First-principles data

AgSr2O2Br [R-3m, #166] was studied in r2SCAN (remark: without LO-TO splitting), where its top optical phonon equals 536 cm⁻¹.

V2Pd2C [R-3m] was studied in r2SCAN+D3(BJ)-ATM, where its volume equals 12.3 Å³ per atom.